formula & symmetry & theory & result \\
\hline
C9H12O5 & P-1 & r2SCAN+rVV10 & elastic stiffness C45 0.7 GPa; elastic stiffness C46 0.8 GPa; elastic stiffness C56 0.8 GPa \\
Pd1 Te4 Zr2 & C2/m & r2SCAN+rVV10 & product of resistivity and electron mean free path along the least favourable axis 66.1 ×10⁻¹⁶ Ω m² \\
Al1 As1 Bi1 O6 & P3̄1c & r2SCAN & average volume of bismuth atoms by Bader partitioning 15.4 Å3; average volume of aluminum atoms by Bader partitioning 3.1 Å3; average volume of arsenic atoms by Bader partitioning 5.8 Å3; average volume of oxygen atoms by Bader partitioning 12.5 Å3 \\
Mn2 O7 Sr4 & P2₁/c & r2SCAN+U & compression modulus 106 GPa \\